Relaxed structures from a DFT study of In at the coincidence interface of Rh(111) with β-Si3N4(0001)

They can include metastable forms and reference structures, such as a clean host or a free molecule. Learned potentials proposed many of the starting structures, and made any amorphous part.

A periodic cell (InN96Rh124Si72), relaxed in r2SCAN with the first 67 atoms held:
293
Lattice="13.4368 0 0 -6.7184 11.6366 0 0 0 22.7301" pbc="T T T"
Rh 10.272 2.327 1.402
Rh 6.217 4.758 1.366
Rh -0.51 6.887 1.366
Rh 3.595 9.337 1.402
Rh -5.709 11.634 1.366
Rh -0.433 11.614 1.402
Rh -0.466 2.345 1.535
Rh 4.921 2.306 1.535
Rh 8.904 4.659 1.485
Rh 2.261 6.991 1.535
Rh -1.768 9.264 1.485
Rh 6.298 9.356 1.485
Rh 11.728 0.051 1.618
Rh 7.529 2.377 1.618
Rh 0.896 9.215 1.618
Rh 3.647 0.031 1.661
Rh 8.957 0.002 1.681
Rh 2.267 2.318 1.717
Rh -1.8 4.586 1.661
Rh 0.871 4.637 1.717
Rh 3.578 4.687 1.717
Rh -3.114 6.835 1.651
Rh 4.869 7.025 1.661
Rh 7.474 7.039 1.651
Rh -4.362 9.404 1.651
N 11.208 1.064 20.898
N 2.041 1.397 20.892
N 6.912 1.42 20.898
N 4.489 4.951 20.892
N 0.186 5.294 20.892
N 8.804 5.269 20.897
N -2.246 8.872 20.897
N 6.876 9.138 20.897
N 2.033 9.158 20.898
Si 5.164 1.6 20.961
Si -1.199 2.488 20.961
Si 9.484 3.67 20.998
Si -1.53 5.523 21.014
Si 5.545 6.323 21.014
Si 2.751 7.554 20.961
Si 5.152 9.348 20.998
Si -1.201 10.26 20.998
Si -4.018 11.432 21.014
N -2.229 3.908 21.07
N 4.496 7.736 21.07
N -2.269 11.634 21.07
N 2.239 3.881 22.198
N 8.957 0.002 22.286
Si 10.708 0.246 22.33
Si 7.87 1.396 22.33
Si 1.521 2.25 22.301
N -0.155 2.424 22.279
N 4.697 2.535 22.279
Si 4.01 4.075 22.301
Si 1.185 5.318 22.301
N 2.175 6.682 22.279
N -4.48 7.76 22.282
Si 1.574 10 22.33
N 9.006 2.753 22.417
Si 8.342 6.039 22.371
N 6.59 6.101 22.415
N -1.86 6.539 22.415
Si -2.683 8.087 22.371
Si 7.775 9.152 22.371
N 4.597 10.22 22.417
N -0.169 10.305 22.417
N -4.733 10.638 22.415
Rh 6.281 1.54 3.687
Rh 11.614 1.558 3.684
Rh 8.924 6.192 3.748
Rh -3.106 8.524 3.746
Rh 2.247 8.564 3.692
Rh 7.605 8.576 3.746
Rh 0.88 1.539 3.757
Rh 3.624 1.562 3.821
Rh 8.951 1.573 3.792
Rh -0.475 3.846 3.826
Rh 4.947 3.886 3.761
Rh 7.599 3.895 3.805
Rh 10.294 3.866 3.804
Rh -1.786 6.2 3.793
Rh 0.875 6.235 3.754
Rh 3.555 6.25 3.818
Rh 6.249 6.207 3.79
Rh -0.458 8.529 3.806
Rh 4.908 8.556 3.787
Rh -4.477 10.886 3.785
Rh -1.776 10.876 3.798
Rh 0.878 10.863 3.791
Rh 3.587 10.867 3.795
Rh 6.28 10.871 3.801
Rh 2.235 3.891 3.874
Rh 2.22 0.801 5.946
Rh 7.614 0.802 5.947
Rh -4.486 7.768 5.878
Rh 2.215 10.094 5.947
Rh 4.944 0.804 5.98
Rh 10.3 0.778 5.951
Rh 12.97 0.797 5.965
Rh 0.871 3.113 6.006
Rh 3.585 3.095 6.005
Rh 6.269 3.101 5.981
Rh 8.959 3.127 5.988
Rh 11.636 3.088 5.989
Rh -0.435 5.449 5.951
Rh 4.919 5.422 5.95
Rh 7.598 5.438 5.962
Rh 10.289 5.444 5.965
Rh 2.248 5.452 6.002
Rh -1.791 7.762 5.968
Rh 0.896 7.776 5.974
Rh 3.555 7.782 5.971
Rh 6.267 7.775 5.953
Rh -5.823 10.107 5.958
Rh -3.143 10.093 5.957
Rh -0.479 10.104 5.977
Rh 4.938 10.092 5.959
Rh 0.867 0.021 8.121
Rh 3.544 0.045 8.091
Rh 8.941 0.015 8.13
Rh 6.25 0.065 8.141
Rh 6.264 4.643 8.135
Rh -1.758 4.681 8.098
Rh -3.186 7.018 8.13
Rh -0.435 7.019 8.149
Rh 4.91 6.964 8.088
Rh 7.643 7.021 8.119
Rh -4.493 9.278 8.125
Rh 3.572 9.324 8.105
Rh 2.222 2.341 8.167
Rh 10.322 2.322 8.153
Rh 7.64 2.388 8.189
Rh 0.891 4.677 8.158
Rh 3.586 4.664 8.173
Rh 8.983 4.683 8.178
Rh 2.232 6.959 8.217
Rh -1.841 9.347 8.172
Rh 6.259 9.285 8.171
Rh 0.811 9.367 8.151
Rh 4.939 11.609 8.155
Rh -0.435 2.333 8.255
Rh 4.905 2.363 8.271
Rh 6.324 6.219 10.171
Rh -1.845 6.269 10.188
Rh -4.529 10.818 10.172
Rh 8.985 1.584 10.329
Rh 2.221 3.901 10.299
Rh 10.46 3.856 10.29
Rh 4.827 8.416 10.29
Rh 3.563 10.889 10.272
Rh -1.867 11.041 10.287
Rh 0.803 11.016 10.339
Rh 11.645 1.427 10.36
Rh 6.356 1.693 10.378
In 2.029 8.644 10.353
Rh 6.234 10.799 10.402
Rh 0.928 1.466 10.515
Rh 3.536 1.724 10.528
Rh -0.323 3.785 10.487
Rh 4.97 3.967 10.503
Rh 7.677 3.953 10.485
Rh 0.755 6.161 10.473
Rh 8.978 6.212 10.458
Rh 7.596 8.52 10.472
Rh -3.225 8.568 10.478
Rh -0.644 8.574 10.476
Rh 3.428 6.139 10.561
N 2.092 1.346 12.277
Si 9.322 3.66 12.327
N 4.503 4.993 12.287
N 8.63 5.245 12.278
N 0.165 5.275 12.3
Si -1.555 5.538 12.314
Si 5.64 6.321 12.316
N -2.139 8.703 12.268
N 7.01 9.229 12.308
Si 5.311 9.467 12.325
Si -1.103 10.098 12.33
Si -4.016 11.344 12.313
N 11.242 1.195 12.391
N 6.788 1.291 12.384
Si 5.092 1.524 12.376
Si -1.182 2.561 12.372
N 11.089 3.934 12.38
N 4.659 7.805 12.401
N -2.234 11.474 12.386
Si 2.921 7.437 12.496
N 2.194 8.962 12.494
N 2.255 3.852 13.59
N 2.259 11.593 13.622
Si 10.716 0.217 13.674
Si 7.895 1.345 13.678
Si 1.571 2.256 13.677
Si 3.981 4.072 13.68
Si 1.206 5.239 13.699
Si 8.257 6.143 13.711
N -4.446 7.73 13.665
Si -2.708 7.906 13.705
Si 7.972 9.148 13.725
Si 1.608 9.954 13.718
N 4.764 10.274 13.748
N -0.161 2.491 13.771
N 4.66 2.458 13.768
N 8.885 2.8 13.754
N -2.016 6.328 13.783
N 6.541 6.318 13.791
N -0.148 10.126 13.765
N -4.462 10.556 13.788
N 2.307 6.588 13.852
N 11.208 1.025 15.166
N 2.02 1.399 15.152
N 6.949 1.395 15.17
Si 5.209 1.597 15.188
Si -1.19 2.435 15.185
Si 9.444 3.663 15.177
N 11.2 3.849 15.153
N 4.508 4.888 15.154
N 0.231 5.287 15.166
N 8.742 5.276 15.164
Si -1.52 5.457 15.198
Si 5.525 6.324 15.197
Si 2.743 7.547 15.239
N 4.49 7.751 15.167
N -2.214 8.771 15.159
N 2.032 9.146 15.221
N 6.962 9.167 15.168
Si 5.213 9.366 15.176
Si -1.174 10.191 15.18
Si -3.963 11.435 15.196
N -2.213 11.62 15.156
Si 10.714 0.179 16.598
Si 7.928 1.402 16.604
Si 1.539 2.254 16.594
N -0.212 2.429 16.622
N 4.724 2.453 16.621
N 8.948 2.837 16.628
N 2.25 3.864 16.582
Si 4 4.056 16.596
Si 1.207 5.28 16.61
Si 8.261 6.135 16.606
N -1.997 6.328 16.633
N 6.507 6.31 16.637
N -4.467 7.745 16.604
Si -2.72 7.936 16.604
Si 7.931 9.164 16.613
Si 1.539 10.017 16.625
N -0.213 10.188 16.635
N 4.73 10.215 16.622
N -4.478 10.596 16.637
N 2.249 11.623 16.601
N 2.236 6.706 16.66
N 11.218 1.019 18.044
N 2.005 1.4 18.043
N 6.947 1.431 18.048
N 4.506 4.899 18.04
N 0.221 5.308 18.049
N -2.218 8.781 18.048
Si 5.194 1.6 18.065
Si -1.196 2.452 18.061
Si 9.456 3.679 18.075
N -2.235 3.872 18.086
N 8.73 5.281 18.052
Si -1.529 5.484 18.089
Si 5.53 6.331 18.087
Si 2.738 7.561 18.085
N 4.487 7.751 18.093
N 2.007 9.164 18.068
N 6.944 9.188 18.052
Si 5.193 9.36 18.075
Si -1.198 10.214 18.077
Si -3.986 11.434 18.089
N -2.238 11.629 18.09
N 8.96 0 19.513
Si 10.709 0.181 19.481
Si 7.928 1.422 19.484
Si 1.526 2.265 19.475
N -0.223 2.448 19.495
N 4.711 2.456 19.493
N 8.964 2.841 19.526
N 2.243 3.875 19.49
Si 3.996 4.063 19.477
Si 1.203 5.298 19.482
Si 8.261 6.142 19.492
N 6.512 6.314 19.534
N -2.006 6.354 19.532
N 2.238 6.72 19.507
N -4.477 7.755 19.514
Si -2.73 7.956 19.492
Si 7.913 9.167 19.496
Si 1.523 10.033 19.489
N -0.224 10.218 19.527
N 4.702 10.21 19.522
N -4.5 10.596 19.536

A slab (InN96Rh124Si72), relaxed in r2SCAN with the first 67 atoms held:
293
Lattice="13.4368 0 0 -6.7184 11.6366 0 0 0 34" pbc="T T F"
N 11.208 1.063 15.329
N 2.041 1.396 15.323
N 6.912 1.42 15.329
N 4.489 4.951 15.323
N 0.187 5.293 15.323
N 8.804 5.268 15.328
N -2.246 8.872 15.328
N 6.876 9.137 15.328
N 2.033 9.157 15.329
Si 5.164 1.599 15.392
Si -1.199 2.487 15.392
Si 9.484 3.669 15.429
Si -1.53 5.523 15.445
Si 5.546 6.323 15.445
Si 2.751 7.554 15.392
Si 5.152 9.348 15.429
Si -1.201 10.26 15.429
Si -4.018 11.432 15.445
N -2.229 3.907 15.501
N 4.496 7.736 15.501
N -2.269 11.634 15.501
N 2.239 3.88 16.629
N 8.957 0.001 16.717
Si 1.521 2.249 16.732
N -0.155 2.424 16.71
N 4.697 2.535 16.71
Si 4.01 4.074 16.732
Si 1.185 5.317 16.732
N 2.175 6.682 16.71
N -4.48 7.759 16.713
Si 10.708 0.245 16.761
Si 7.87 1.396 16.761
N 9.006 2.753 16.848
Si 8.342 6.039 16.802
N 6.59 6.101 16.846
N -1.86 6.539 16.846
Si -2.683 8.087 16.802
Si 7.775 9.151 16.802
Si 1.574 9.999 16.761
N 4.597 10.22 16.848
N -0.169 10.304 16.848
N -4.733 10.638 16.846
Rh 6.217 4.757 18.527
Rh -0.51 6.887 18.527
Rh -5.709 11.633 18.527
Rh 10.272 2.327 18.563
Rh 8.904 4.658 18.646
Rh -1.767 9.263 18.646
Rh 3.595 9.336 18.563
Rh 6.298 9.356 18.646
Rh -0.433 11.614 18.563
Rh -0.466 2.344 18.696
Rh 4.921 2.306 18.696
Rh 2.261 6.99 18.696
Rh 3.647 0.03 18.823
Rh 8.957 0.001 18.842
Rh 11.728 0.05 18.779
Rh 7.529 2.376 18.779
Rh -1.799 4.586 18.823
Rh -3.114 6.835 18.813
Rh 4.869 7.025 18.823
Rh 7.474 7.038 18.813
Rh 0.896 9.214 18.779
Rh -4.362 9.404 18.813
Rh 2.267 2.317 18.878
Rh 0.871 4.637 18.878
Rh 3.578 4.686 18.878
N 4.478 -0.001 6.502
N 11.195 3.881 6.502
N 4.48 7.76 6.502
N 11.188 1.04 6.701
N 2.023 1.425 6.703
N 6.942 1.414 6.701
N 4.473 4.921 6.703
N 0.22 5.294 6.703
N 8.74 5.308 6.708
N -2.248 8.797 6.708
N 2.022 9.186 6.701
N 6.943 9.172 6.708
Si 5.36 1.446 6.944
Si 12.006 2.394 6.944
Si 2.786 7.801 6.944
Si 2.786 0.04 6.952
Si 9.503 3.922 6.95
Si -1.36 5.325 6.952
Si 5.29 6.274 6.952
Si 5.361 9.204 6.95
Si -1.43 10.15 6.95
N 8.957 0.001 8.095
Si 10.697 0.184 8.064
Si 7.928 1.417 8.064
Si 1.528 2.28 8.065
N 2.239 3.88 8.096
Si 3.98 4.064 8.065
Si 1.208 5.296 8.065
Si 8.245 6.16 8.071
N -4.48 7.759 8.103
Si -2.739 7.942 8.071
Si 7.928 9.175 8.071
Si 1.527 10.039 8.064
N 4.665 2.42 8.159
N -0.239 2.508 8.159
N 9.008 2.833 8.166
N -2.054 6.299 8.169
N 6.48 6.388 8.169
N 2.289 6.712 8.159
N 4.666 10.178 8.166
N -0.239 10.266 8.166
N -4.428 10.59 8.169
N 4.478 0.001 9.573
N 11.226 0.994 9.583
N 1.965 1.417 9.585
N 6.963 1.469 9.583
Si 5.214 1.614 9.627
Si -1.211 2.436 9.627
Si 9.432 3.711 9.637
N -2.241 3.88 9.572
N 4.508 4.875 9.585
N 0.243 5.348 9.585
N 8.683 5.297 9.59
Si -1.506 5.494 9.64
Si 5.509 6.316 9.64
Si 2.713 7.59 9.627
N 4.479 7.759 9.572
N -2.211 8.752 9.59
N 1.964 9.177 9.583
N 6.962 9.227 9.59
Si 5.214 9.372 9.637
Si -1.211 10.194 9.637
Si -4.005 11.467 9.64
N 8.957 0.001 11.034
Si 10.702 0.186 11.025
Si 7.925 1.42 11.025
Si 1.527 2.274 11.025
N 2.239 3.88 11.037
Si 3.985 4.066 11.025
Si 1.204 5.299 11.025
Si 8.246 6.154 11.033
N -4.48 7.759 11.044
Si -2.735 7.946 11.033
Si 7.923 9.177 11.033
Si 1.526 10.034 11.025
N -0.227 2.454 11.051
N 4.706 2.458 11.051
N 8.956 2.85 11.064
N -2.012 6.338 11.068
N 6.493 6.333 11.068
N 2.237 6.728 11.051
N -0.228 10.213 11.064
N 4.706 10.215 11.064
N -4.483 10.606 11.068
N 4.475 -0.001 12.518
N 11.214 1.024 12.472
N 1.995 1.408 12.473
N 6.943 1.444 12.472
Si 5.189 1.607 12.495
Si -1.205 2.461 12.495
Si 9.451 3.693 12.513
N -2.24 3.884 12.518
N 4.502 4.905 12.473
N 0.22 5.327 12.473
N 8.719 5.291 12.48
Si -1.53 5.494 12.521
Si 5.521 6.337 12.521
Si 2.732 7.572 12.495
N 4.481 7.757 12.518
N -2.224 8.787 12.48
N 1.996 9.172 12.472
N 6.939 9.199 12.48
Si 5.189 9.364 12.513
Si -1.205 10.22 12.513
Si -3.993 11.446 12.521
N 8.957 0.001 13.94
Si 10.706 0.185 13.911
Si 7.924 1.424 13.911
Si 1.523 2.269 13.908
N -0.227 2.453 13.924
N 4.707 2.458 13.925
N 2.239 3.88 13.927
Si 3.992 4.066 13.908
Si 1.202 5.305 13.908
Si 8.258 6.146 13.924
N 2.236 6.729 13.924
N -4.48 7.759 13.948
Si -2.733 7.96 13.924
Si 7.91 9.171 13.924
Si 1.524 10.032 13.911
N 8.962 2.843 13.956
N 6.509 6.32 13.964
N -2.009 6.358 13.964
N -0.225 10.221 13.956
N 4.698 10.213 13.956
N -4.502 10.599 13.964
Rh 2.25 8.556 20.85
Rh 0.888 1.524 20.92
Rh 6.287 1.525 20.851
Rh 11.613 1.54 20.853
Rh 4.949 3.885 20.919
Rh 10.284 3.852 20.949
Rh 0.876 6.22 20.928
Rh 8.92 6.185 20.913
Rh -3.104 8.508 20.912
Rh 4.915 8.554 20.947
Rh 7.617 8.568 20.912
Rh 3.637 1.535 20.982
Rh 8.949 1.553 20.96
Rh -0.48 3.836 20.976
Rh 2.239 3.872 21.03
Rh 7.598 3.889 20.962
Rh -1.788 6.184 20.961
Rh 3.565 6.249 20.978
Rh 6.25 6.205 20.963
Rh -0.456 8.511 20.965
Rh 0.889 10.848 20.968
Rh -4.468 10.87 20.962
Rh -1.764 10.851 20.953
Rh 3.589 10.853 20.96
Rh 6.292 10.86 20.964
Rh -0.441 0.77 23.128
Rh 2.24 0.772 23.143
Rh 4.939 0.774 23.131
Rh 7.614 0.771 23.141
Rh 10.311 0.77 23.115
Rh 6.265 3.101 23.132
Rh 8.945 3.1 23.143
Rh 11.636 3.085 23.14
Rh -0.452 5.417 23.145
Rh 4.919 5.427 23.146
Rh 7.594 5.433 23.149
Rh 10.288 5.415 23.129
Rh 0.89 7.743 23.125
Rh 3.569 7.768 23.14
Rh 6.267 7.767 23.127
Rh 8.957 7.751 23.09
Rh -3.12 10.073 23.131
Rh 2.23 10.079 23.142
Rh 4.933 10.085 23.144
Rh 0.885 3.099 23.165
Rh 3.583 3.091 23.163
Rh 2.243 5.43 23.162
Rh -1.789 7.735 23.152
Rh -5.807 10.09 23.152
Rh -0.448 10.069 23.159
Rh 0.889 0 25.315
Rh -0.463 2.315 25.31
Rh 2.241 2.318 25.335
Rh 4.93 2.311 25.305
Rh 7.608 2.308 25.338
Rh 10.293 2.312 25.297
Rh -1.797 4.641 25.317
Rh 0.892 4.649 25.335
Rh 3.576 4.647 25.329
Rh 6.266 4.641 25.318
Rh 8.951 4.646 25.313
Rh -3.144 6.971 25.294
Rh -0.441 6.976 25.32
Rh 2.235 6.986 25.306
Rh 4.922 6.983 25.318
Rh 7.612 6.984 25.293
Rh -4.473 9.298 25.294
Rh -1.788 9.302 25.331
Rh 3.576 9.31 25.314
Rh 6.269 9.305 25.314
Rh -3.129 11.628 25.318
Rh -0.438 11.621 25.332
Rh 2.23 11.623 25.335
Rh 4.918 11.635 25.316
Rh 0.898 9.316 25.352
Rh 3.585 1.539 27.475
Rh 11.638 1.545 27.467
Rh 0.892 1.551 27.471
Rh 6.246 1.586 27.482
Rh 8.975 1.588 27.477
Rh -0.451 3.867 27.477
Rh 2.231 3.87 27.488
Rh 4.915 3.886 27.473
Rh 7.609 3.879 27.479
Rh 10.306 3.887 27.471
Rh -1.801 6.187 27.457
Rh 0.894 6.206 27.468
Rh 3.59 6.191 27.475
Rh 6.276 6.201 27.453
Rh 8.948 6.205 27.454
Rh -3.147 8.523 27.465
Rh -0.489 8.488 27.49
Rh 2.278 8.493 27.483
Rh 4.931 8.527 27.478
Rh 7.615 8.52 27.456
Rh -1.849 10.844 27.488
Rh 3.632 10.848 27.48
Rh -4.504 10.857 27.46
Rh 6.288 10.857 27.474
In 0.893 10.853 27.927

A slab (InN96Rh125Si72), relaxed in r2SCAN with the first 67 atoms held:
294
Lattice="13.4368 0 0 -6.7184 11.6366 0 0 0 34" pbc="T T F"
N 11.208 1.063 15.329
N 2.041 1.396 15.323
N 6.912 1.42 15.329
N 4.489 4.951 15.323
N 0.187 5.293 15.323
N 8.804 5.268 15.328
N -2.246 8.872 15.328
N 6.876 9.137 15.328
N 2.033 9.157 15.329
Si 5.164 1.599 15.392
Si -1.199 2.487 15.392
Si 9.484 3.669 15.429
Si -1.53 5.523 15.445
Si 5.546 6.323 15.445
Si 2.751 7.554 15.392
Si 5.152 9.348 15.429
Si -1.201 10.26 15.429
Si -4.018 11.432 15.445
N -2.229 3.907 15.501
N 4.496 7.736 15.501
N -2.269 11.634 15.501
N 2.239 3.88 16.629
N 8.957 0.001 16.717
Si 1.521 2.249 16.732
N -0.155 2.424 16.71
N 4.697 2.535 16.71
Si 4.01 4.074 16.732
Si 1.185 5.317 16.732
N 2.175 6.682 16.71
N -4.48 7.759 16.713
Si 10.708 0.245 16.761
Si 7.87 1.396 16.761
N 9.006 2.753 16.848
Si 8.342 6.039 16.802
N 6.59 6.101 16.846
N -1.86 6.539 16.846
Si -2.683 8.087 16.802
Si 7.775 9.151 16.802
Si 1.574 9.999 16.761
N 4.597 10.22 16.848
N -0.169 10.304 16.848
N -4.733 10.638 16.846
Rh 6.217 4.757 18.527
Rh -0.51 6.887 18.527
Rh -5.709 11.633 18.527
Rh 10.272 2.327 18.563
Rh 8.904 4.658 18.646
Rh -1.767 9.263 18.646
Rh 3.595 9.336 18.563
Rh 6.298 9.356 18.646
Rh -0.433 11.614 18.563
Rh -0.466 2.344 18.696
Rh 4.921 2.306 18.696
Rh 2.261 6.99 18.696
Rh 3.647 0.03 18.823
Rh 8.957 0.001 18.842
Rh 11.728 0.05 18.779
Rh 7.529 2.376 18.779
Rh -1.799 4.586 18.823
Rh -3.114 6.835 18.813
Rh 4.869 7.025 18.823
Rh 7.474 7.038 18.813
Rh 0.896 9.214 18.779
Rh -4.362 9.404 18.813
Rh 2.267 2.317 18.878
Rh 0.871 4.637 18.878
Rh 3.578 4.686 18.878
In 8.956 0.002 5.318
N 11.181 3.872 6.49
N 4.479 7.776 6.49
N -2.226 11.629 6.49
N 11.138 1.03 6.688
N 2.037 1.425 6.69
N 6.976 1.375 6.688
N 4.465 4.933 6.69
N 0.214 5.282 6.69
N 8.73 5.318 6.699
N -2.252 8.783 6.699
N 2.04 9.235 6.687
N 6.957 9.177 6.699
Si 5.373 1.429 6.938
Si 11.985 2.391 6.938
Si 2.795 7.82 6.938
Si 2.795 0.04 6.953
Si 9.491 3.935 6.953
Si -1.365 5.319 6.953
Si 5.287 6.282 6.953
Si 5.379 9.208 6.954
Si -1.435 10.133 6.953
N 8.957 0.001 8.013
Si 10.724 0.177 8.106
Si 7.922 1.443 8.106
Si 1.532 2.275 8.056
N 4.702 2.426 8.135
N -0.252 2.474 8.135
N 2.239 3.88 8.074
Si 3.982 4.07 8.056
Si 1.202 5.295 8.056
Si 8.241 6.165 8.075
N 2.266 6.74 8.135
N -4.48 7.759 8.093
Si -2.741 7.936 8.075
Si 7.935 9.176 8.075
Si 1.508 10.02 8.106
N 9 2.838 8.166
N -2.057 6.294 8.161
N 6.478 6.394 8.161
N 4.674 10.182 8.166
N -0.24 10.257 8.166
N -4.422 10.589 8.161
N 4.479 0.002 9.548
N -2.24 3.879 9.548
N 4.478 7.759 9.547
N 11.222 0.997 9.581
N 1.968 1.421 9.57
N 6.963 1.465 9.581
Si 5.207 1.614 9.63
Si -1.208 2.443 9.63
Si 9.434 3.721 9.648
N 4.504 4.875 9.57
N 0.245 5.344 9.57
N 8.681 5.3 9.582
Si -1.503 5.496 9.641
Si 5.509 6.312 9.641
Si 2.717 7.584 9.63
N -2.212 8.749 9.582
N 1.969 9.179 9.581
N 6.966 9.228 9.582
Si 5.222 9.366 9.648
Si -1.221 10.19 9.648
Si -4.008 11.468 9.641
N 8.957 0.001 10.99
Si 10.704 0.182 11.041
Si 7.928 1.424 11.041
Si 1.531 2.275 11.028
N -0.225 2.452 11.037
N 4.708 2.46 11.037
N 2.239 3.88 11.011
Si 3.983 4.07 11.028
Si 1.202 5.296 11.028
Si 8.245 6.156 11.04
N 2.234 6.728 11.037
N -4.48 7.759 11.024
Si -2.736 7.944 11.04
Si 7.925 9.177 11.04
Si 1.522 10.035 11.041
N 8.957 2.85 11.056
N -2.011 6.338 11.056
N 6.492 6.332 11.056
N -0.228 10.213 11.056
N 4.707 10.214 11.056
N -4.483 10.607 11.056
N 4.475 -0.001 12.492
N 11.213 1.025 12.465
N 1.996 1.409 12.462
N 6.942 1.443 12.465
Si 5.187 1.608 12.499
Si -1.203 2.463 12.499
Si 9.451 3.696 12.52
N -2.24 3.884 12.492
N 4.501 4.905 12.462
N 0.22 5.326 12.462
N 8.719 5.291 12.472
Si -1.529 5.495 12.524
Si 5.521 6.335 12.524
Si 2.733 7.57 12.499
N 4.482 7.757 12.492
N -2.224 8.787 12.472
N 1.998 9.172 12.465
N 6.939 9.199 12.472
Si 5.192 9.362 12.52
Si -1.208 10.218 12.52
Si -3.994 11.446 12.524
N 8.957 0.001 13.911
Si 10.706 0.187 13.923
Si 7.922 1.423 13.923
Si 1.528 2.27 13.918
N -0.225 2.453 13.912
N 4.707 2.46 13.912
N 8.962 2.842 13.944
N 2.239 3.88 13.898
Si 3.989 4.069 13.918
Si 1.2 5.301 13.918
Si 8.26 6.146 13.935
N 2.235 6.728 13.912
N -4.48 7.759 13.924
Si -2.734 7.962 13.935
Si 7.909 9.169 13.935
Si 1.525 10.03 13.923
N -0.224 10.221 13.944
N 4.697 10.213 13.944
N 6.509 6.32 13.951
N -2.009 6.358 13.951
N -4.502 10.599 13.951
Rh 6.285 1.525 20.849
Rh 11.617 1.545 20.848
Rh 2.251 8.556 20.848
Rh 0.89 1.524 20.922
Rh 4.948 3.884 20.922
Rh 0.877 6.218 20.922
Rh 8.922 6.185 20.915
Rh -3.104 8.508 20.914
Rh 4.916 8.554 20.949
Rh 7.617 8.568 20.914
Rh 3.63 1.539 20.98
Rh 8.952 1.555 20.959
Rh -0.479 3.838 20.981
Rh 2.238 3.872 21.03
Rh 7.598 3.89 20.963
Rh 10.286 3.853 20.952
Rh -1.786 6.183 20.964
Rh 3.565 6.248 20.981
Rh 6.25 6.205 20.965
Rh -0.453 8.508 20.963
Rh 0.889 10.848 20.959
Rh -4.467 10.872 20.965
Rh -1.767 10.854 20.953
Rh 3.593 10.858 20.962
Rh 6.292 10.863 20.965
Rh -0.441 0.772 23.133
Rh 2.244 0.773 23.149
Rh 4.943 0.772 23.14
Rh 7.616 0.774 23.13
Rh 10.303 0.767 23.129
Rh 6.266 3.104 23.133
Rh 8.947 3.104 23.143
Rh 11.637 3.082 23.143
Rh -0.45 5.42 23.149
Rh 4.921 5.428 23.149
Rh 10.289 5.416 23.132
Rh 0.89 7.746 23.133
Rh 3.573 7.767 23.14
Rh 6.268 7.767 23.13
Rh 8.957 7.752 23.092
Rh -3.122 10.074 23.133
Rh -0.45 10.067 23.143
Rh 2.234 10.079 23.131
Rh 4.938 10.086 23.144
Rh 0.886 3.099 23.165
Rh 3.585 3.09 23.166
Rh 2.244 5.433 23.164
Rh 7.595 5.434 23.152
Rh -1.791 7.733 23.152
Rh -5.807 10.09 23.155
Rh -0.458 2.318 25.312
Rh 2.241 2.321 25.338
Rh 4.934 2.315 25.311
Rh 7.611 2.317 25.323
Rh 10.294 2.318 25.304
Rh -1.798 4.643 25.324
Rh 0.894 4.646 25.338
Rh 3.58 4.65 25.336
Rh 6.268 4.643 25.323
Rh 8.953 4.648 25.318
Rh -3.144 6.972 25.298
Rh -0.443 6.976 25.324
Rh 2.241 6.986 25.31
Rh 4.925 6.983 25.324
Rh 7.614 6.986 25.297
Rh -4.472 9.298 25.3
Rh -1.789 9.3 25.32
Rh 0.9 9.303 25.323
Rh 3.584 9.31 25.304
Rh 6.272 9.305 25.32
Rh -5.828 11.635 25.324
Rh -3.129 11.627 25.325
Rh -0.444 11.627 25.304
Rh 2.239 11.63 25.313
Rh 4.924 11.635 25.324
Rh 0.894 1.548 27.475
Rh 3.587 1.544 27.479
Rh 6.271 1.543 27.471
Rh 8.955 1.544 27.471
Rh 11.64 1.551 27.471
Rh -0.455 3.873 27.481
Rh 2.239 3.876 27.492
Rh 4.926 3.875 27.475
Rh 7.612 3.877 27.478
Rh 10.298 3.877 27.475
Rh -1.791 6.205 27.46
Rh 0.896 6.205 27.474
Rh 3.584 6.208 27.479
Rh 6.272 6.202 27.46
Rh 8.956 6.206 27.46
Rh -3.139 8.528 27.461
Rh -0.449 8.528 27.479
Rh 2.243 8.532 27.471
Rh 4.927 8.532 27.475
Rh 7.617 8.528 27.462
Rh -4.483 10.858 27.462
Rh -1.791 10.856 27.476
Rh 0.899 10.858 27.471
Rh 3.581 10.862 27.472
Rh 6.271 10.859 27.478
